Compound; Space group; System; Functional; Remark; Result
β-Si3N4; No. 176; antisite Si on the N sublattice neighboring antisite Si on the N sublattice (Si_N–Si_N), charge +1, spin 1/2, on the N site with 3 Si at a mean 1.73 Å and the N site with 3 Si at a mean 1.73 Å, about C3 symmetry, nucleus: N with 3 Si at 1.71 to 1.72 Å, 3.14 Å from the atom with the most spin, mean of 3 alike; HSE06; this charge is never the stable one; "isotropic ¹⁴N hyperfine coupling a -0.88 MHz; axial ¹⁴N hyperfine coupling b (A∥ = a + 2b) 0.22 MHz; quadrupole coupling eQVzz/h of ¹⁴N -1.87 MHz; field-gradient asymmetry η 0.28; net spin on the atom (in its Voronoi cell) 0.000 electrons"
In-Zn-O in the amorphous phase (In:Zn at. ratio 5:1); -; O atom (bonded to 3 In and 1 Zn at 2.04 to 2.36 Å), pristine, quenched model 4; r²SCAN with semicore states; "such values missed their lab check; a learned potential made the glass"; quadrupole coupling C_Q of ¹⁷O 1.97 MHz
GaN; -; Au interstitial (Au_i), charge +2, spin 1/2, about Cs symmetry, nucleus: Au with 2 N at 1.90 to 2.08 Å and 2 Ga at 2.33 to 2.42 Å, part of the defect, 1.9 Å from the atom with the most spin; HSE06; "transition-metal guests' couplings missed their lab check; the orbital term is left out, and may be large"; "isotropic ¹⁹⁷Au hyperfine coupling a -66.5 MHz; axial ¹⁹⁷Au hyperfine coupling b (A∥ = a + 2b) -5.52 MHz"
0°-aligned (parallel) bilayer of CdBr2 on its sliding path from AbC–AbC to AbC–BcA stacking; -; site letters run upward through the stack, cations lowercase and anions uppercase; optB86b-vdW; "not checked against measurements; sensitive to the choice of valence shells"; "interlayer binding energy (in AbC AbC stacking) 15.71 meV/Å²; sliding barrier (out of AbC AbC stacking) 15.03 meV per unit cell; sliding barrier per area (out of AbC AbC stacking) 1.103 meV/Å²; sliding barrier (out of AbC BcA stacking) 12.96 meV per unit cell; peak interlayer shear stress (out of AbC AbC stacking) 235 MPa"
Cu; Fm-3m; cleavage through a sheet of Ru on Cu sites in the (111) plane, 6.03 Ru per nm² or 1 per 3 primitive cells of the plane, neutral cell, cut between atomic planes 2.06 Å apart; r2SCAN; not checked against measurements; "change in the rigid work of separation per Ru atom (from the pure crystal's) 0.15 eV; peak traction (in rigid separation) 24.3 GPa; relative change in the peak traction (from the pure crystal's) 9.9 %"
adsorbed Sb cluster of size n = 3 on Rh(111); -; most stable structure located, not reacted with the substrate; r²SCAN+rVV10; "this method missed its lab check; the program warned about an electronic state; the slab's magnetism may be an artefact"; "binding energy per atom against isolated adatoms (positive if bound) -0.02 eV; energy to detach one atom as an isolated adatom -0.04 eV; binding energy per atom against free atoms (positive if bound) 4.76 eV"
the aqueous cleavage of the Cd-S bond of Cd(OH)(H2O)2-SH (a cluster model of CdS) by HBr; -; 3 further explicit waters, etchant at 1 mol/L, its parts already together, a path on which the metal first binds the new group; ωB97M-V/C-PCM//B3LYP-D4; "this method missed its lab check; includes the metal's uptake of water; the metal may hold too few waters"; "Gibbs energy of the reactant complex relative to the separated reactants (25 °C) -88.8 kJ/mol; Gibbs energy of the first transition state relative to the separated reactants (Cd-Br forms, 25 °C) -86.3 kJ/mol; Gibbs energy of the intermediate relative to the separated reactants (with the bond whole and a new group other than water on the metal, 25 °C) -103.5 kJ/mol; Gibbs energy of the second transition state relative to the separated reactants (Cd-S breaks, 25 °C) -54.4 kJ/mol; Gibbs energy of the product complex relative to the separated reactants (25 °C) -67.8 kJ/mol"
clean Pd(111) surface after uptake of 1.3 F atoms/nm²; -; surface unit cell of 0.79 nm²; r²SCAN+rVV10; "its electronic state is in doubt; r2SCAN+rVV10's magnetism here may be an artefact"; number of broken back bonds in the cell 0
amorphous In-Ga oxide (In:Ga = 1:5); -; "Ga atom (neighbours O at 1.84, 1.89, 1.91 and 2.02 Å; nearest metal Ga at 3.15 Å; 5.85 Å from the defect) at an O vacancy holding one H (charge 0; as H on metal; the missing O was bonded to 1 In and 2 Ga; nearest metals Ga at 1.9 Å, In at 2.2 Å, Ga at 2.3 Å, Ga at 3.1 Å and Ga at 3.5 Å)"; HSE06 on r²SCAN geometries; "a learned potential made the glass; this form is never the stable one in HSE06"; "net s spin on the atom (in its PAW sphere) 0.005 electrons; net p spin on the atom (in its PAW sphere) 0.005 electrons; net d spin on the atom (in its PAW sphere) 0.001 electrons"
α-cristobalite SiO2(101) with 4.9 single silanols per nm²; -; band of the C-H stretch of CH bonded to two C and Ru (5 modes per cell) at the reacting site before the step O-Ru(C5H5)* + H2O → O-Ru(OH)* + CpH (earlier: RuCp2 binds at O-H and loses Cp as CpH), 1.6 nm² cell; rev-vdW-DF2; such values missed their lab check in r2SCAN+rVV10; harmonic wavenumber (intensity-weighted mean) 3124 cm-1
α-Al2O3; -; Ca-for-Al substitution neighboring an O-site vacancy (Ca_Al–V_O), charge 0, spin 1/2, about C1 symmetry, nucleus: O with 4 Al at 1.91 to 1.97 Å, 4.22 Å from the atom with the most spin; HSE06; -; "isotropic ¹⁷O hyperfine coupling a -27.2 MHz; axial ¹⁷O hyperfine coupling b (A∥ = a + 2b) -4.26 MHz; quadrupole coupling eQVzz/h of ¹⁷O 2.89 MHz; field-gradient asymmetry η 0.31; net spin on the atom (in its Voronoi cell) 0.033 electrons; net s spin on the atom (in its PAW sphere) 0.003 electrons"
ordered Ga0.125Al0.875N; No. 8; C-for-N substitution (C_N), ordered alloy, lattice site 2a, coordination shell Al ×3, Ga ×1 at avg. 1.91 Å, best-case growth for forming this defect, Δμ(C) = 0 eV, Δμ(N) = -1.3 eV w.r.t. the pure elements; r²SCAN with HSE06 band edges + a polaron self-interaction correction; not checked against measurements; formation energy with Fermi level at valence band top (charge 0) 3.50 eV
SiI3CH3* dissociation into SiI2CH3* + I* on ScSi(010) (Sc/Si termination, c < a < b setting); -; -; r²SCAN+rVV10//rev-vdW-DF2; "the same calculation in rev-vdW-DF2 missed its lab check; it probably has a faster way to split; an earlier saddle may be higher; a reactant or product has no intact minimum"; energy of the transition state relative to the gas-phase reactant -2.86 eV
pristine monoclinic HfO2(001); -; "surface Hf atom (bonded to 6 O, and to Cl of the adsorbate; 1.0 Å below the adsorbate-free surface's top heavy atom) beside reacted Si2Cl6 (split into Cl4Si2 (on O) and 2 × Cl (on Hf)), θ = 0.95 nm⁻²"; r²SCAN ΔSCF on r²SCAN+rVV10 geometries; "its lab check passed, but had no case like this; the surface is metastable, as it has a lower form; other products may be lower; less sure for a transition metal in a compound"; "core-level Hf 4f7/2 binding-energy shift (relative to the substrate's own line) 0.15 eV; initial-state part of the Hf 4f7/2 shift (relative to the substrate's own line) 0.11 eV; final-state (screening) part of the Hf 4f7/2 shift (relative to the substrate's own line) 0.04 eV"
Zr; P63/mmc; Pd migration by the interstitial mechanism; PBEsol on r²SCAN geometries; "not checked against measurements; activation energies built on it missed their lab check"; migration barrier (in all three dimensions) 0.18 eV
bare RuO2(110); -; ordered monolayer of the thiol C4H10S (R-SH → RS* + H*, R = butyl, H* on a surface anion), 2.55 molecules per nm², 1 per cell; optB88-vdW on rev-vdW-DF2 geometries; "not checked against measurements; r2SCAN+rVV10's magnetism here may be an artefact; noisy by about 0.05 eV"; work function of the uncoated surface 5.75 eV
hafnon (HfSiO4); -; La-for-Hf substitution neighboring an O-site vacancy (La_Hf–V_O), charge +2, spin 1/2, about C1 symmetry, nucleus: O with 1 Si at 1.65 Å and 2 Hf at 2.10 to 2.88 Å, with the most spin; r²SCAN on HSE06 geometries; "the defect's images may have set the spin's place; in a test radical the isotropic part was over 25% off the all-electron value"; "isotropic ¹⁷O hyperfine coupling a -77.8 MHz; axial ¹⁷O hyperfine coupling b (A∥ = a + 2b) -83.5 MHz"
TaSi2; P6222; dissolved Cd, rich limits set by the pure elements or spontaneous vacancies, ignoring other compounds; optB86b-vdW on r²SCAN geometries; not checked against measurements; "equilibrium activation energy of diffusion as an interstitial, from its most stable site (Ta-rich) 5.80 eV; equilibrium activation energy of diffusion as an interstitial, from its most stable site (Si-rich) 5.12 eV"
gas-phase abstraction reaction of O atoms with Al(CH3)2Cl to give Al(CH2)(CH3)Cl and OH; -; -; r²SCAN-D4//ωB97X-D3(BJ); -; reaction enthalpy at 298 K -38.0 kJ/mol
diffusion of the interstitial O along the Σ5 (310)[001] symmetric tilt grain boundary in fluorite CoSi2; -; -; RPBE; not checked against measurements; "migration barrier (along [001]) 1.61 eV; migration barrier (along [1-30]) 1.41 eV; migration barrier in the easiest direction minus the bulk's 0.53 eV; migration barrier in the easiest direction minus the bulk's, plus the segregation energy -0.99 eV"
In-Ga-Zn oxide (amorphous, 10:1:1 metal atomic ratio); -; "O atom (bonded to 3 In and 1 Ga; 2.72 Å from the defect) at an O vacancy holding two H (charge 0; as two H on metals; the missing O was bonded to 2 Ga and 1 Zn; nearest metals Ga at 1.6 Å, Ga at 2.1 Å, Zn at 2.1 Å, Ga at 3.2 Å and In at 3.5 Å)"; LAK on r²SCAN geometries; "such values missed their lab check; a learned potential made the glass; includes a lasting rearrangement of the glass"; quadrupole coupling C_Q of ¹⁷O -1.60 MHz
W(CO)5(ads) → W(CO)4(ads) + CO(ads) on W(110); -; -; harmonic transition-state theory on rev-vdW-DF2; "this method missed its lab check on barriers; a ligand is bound by another atom than usual; the barrier may be too low, as DFT didn't follow the whole path"; log10 of the backward rate constant in s⁻¹ (300 °C, per site at unit coverages) 7.5
elementary step CHCN* → CHC* + N* on the Al/Cu-terminated θ-CuAl2(101) surface; -; -; r²SCAN+rVV10//rev-vdW-DF2; "not checked against measurements; the surface itself rearranges"; reaction energy (each species adsorbed separately) -0.02 eV
gaseous ZnMe(iPr); -; name: isopropyl(methyl)zinc; G0W0@ωB97X-D3(BJ)//ωB97X-D3(BJ); not checked against measurements; binding energy of occupied level 14 (counted from the highest, with levels of like energy grouped) 24.3 eV